| compound | symmetry | system | theory | remark | result |
|---|---|---|---|---|---|
| holes self-trapped as a peroxide in the +2 charge state in amorphous gallium zinc oxide (Ga:Zn atomic ratio 1:1) | - | on atoms up to a few Å from a valence-band-edge O atom initially bound to Zn (1.90 Å), Zn (1.91 Å) and Zn (1.93 Å) | HSE06 hybrid DFT | a learned potential made the glass; not checked against measurements, and a related check on crystals missed; a single hole may be bound too weakly; one site in one model | effective correlation energy U -0.58 eV |
| gallium zinc oxide (amorphous, 2 Ga per 1 Zn) | - | H atom (neighbours Ga at 1.63 Å (which has 4 O), Zn at 1.66 Å (3 O); nearest O at 2.55 and 2.62 Å) at an O vacancy holding one H (charge 0; as H on metal; the missing O was bonded to 2 Ga and 1 Zn; nearest metals Zn at 1.8 Å, Ga at 1.8 Å, Ga at 2.4 Å, Ga at 3.0 Å and Ga at 3.3 Å) | LAK on r2SCAN geometries | a learned potential made the glass; this form is never the stable one in HSE06 | net s spin on the atom (in its PAW sphere) 0.001 electrons |
| amorphous InGaZnO4 (cooled at 3 K/ps) | - | Ga atom (neighbours O at 1.83, 1.87, 1.88 and 1.91 Å; nearest metal Zn at 2.98 Å; 4.57 Å from the defect) at an O vacancy (charge +1; the missing O was bonded to 2 Ga and 2 Zn; nearest metals Ga at 1.8 Å, Zn at 2.0 Å, Zn at 2.3 Å, Ga at 2.4 Å and Ga at 3.6 Å) | LAK on r2SCAN geometries | a learned potential made the glass; this form is never the stable one in HSE06 | net s spin on the atom (in its PAW sphere) 0.003 electrons; net p spin on the atom (in its PAW sphere) 0.003 electrons; net d spin on the atom (in its PAW sphere) 0.001 electrons |
| gaseous TaF4(NHMe) | - | name: tetrafluoro(methylamido)tantalum | ωB97M-V//ωB97X-D3(BJ) | not checked against measurements | vertical ionization energy 10.40 eV; adiabatic ionization energy 9.30 eV; vertical electron affinity 0.31 eV; adiabatic electron affinity 0.80 eV; anion vertical detachment energy 1.50 eV |
| Mo | Im-3m | vacancy-assisted iron migration, substitutional on the Mo site, paired with V_Mo | r2SCAN meta-GGA | - | Bader charge of Fe (at the transition state) -0.09 e; magnetic moment of Fe (at the transition state) 2.72 μB; relaxation volume (at the transition state) -9.3 Å³; shortest Fe-Mo distance (at the transition state) 2.65 Å |
| bare CoSi2(111), ending in a Si-Co-Si trilayer | - | Cl atom (in Cl2W; bonded to W, and to Si of the surface) of reacted WCl5 (split into Cl2W (on Co and Si), 2 × Cl (on Si) and Cl (on Co and Si)), coverage 0.91 per nm² | RPBE ΔSCF on r2SCAN+rVV10 geometries | not checked against measurements; other products may be lower | core-level Cl 2p3/2 binding-energy shift (relative to Cl bonded to H in gaseous HCl, after adding the adsorbate-free surface's work function) -3.70 eV |
| monoclinic HfO2 | P21/c | As on O's site, charge +2, spin 1/2, on the O site with 3 Hf at a mean 2.08 Å, about C1 symmetry, nucleus: O with 1 As at 1.91 Å and 3 Hf at 2.19 to 2.21 Å, 1.91 Å from the atom with the most spin | HSE06 hybrid DFT | this charge is never the stable one | principal ¹⁷O hyperfine value (smallest in size) -10.1 MHz; principal ¹⁷O hyperfine value (middle in size) -12.4 MHz; principal ¹⁷O hyperfine value (largest in size) -42.8 MHz; core-polarization part of the isotropic ¹⁷O hyperfine coupling 7.29 MHz |
| H3PO4 attack on an AlF2(H2O)-OAl(OH)2(H2O) cluster representing Al2O3 with Al–O bond rupture in aqueous medium | - | 3 additional explicit water molecules, 1 M etchant, pathway in which the metal first binds the incoming group | PBE0-D3(BJ)/SMD//B3LYP-D4 | this method missed its lab check; the metal has fewer neighbors than in many solids, so may react far more easily than its film; the metal may hold too few waters; ωB97M-V's barriers on metals are below measured ones; forms with a further bridge, which can be much lower, were left out | Gibbs energy barrier at 25 °C (largest rise from the reactants or any minimum reached first) 30.5 kJ/mol; log10 of the Eyring rate per bond in s⁻¹ (25 °C, 1 mol/L of etchant) 7.4 |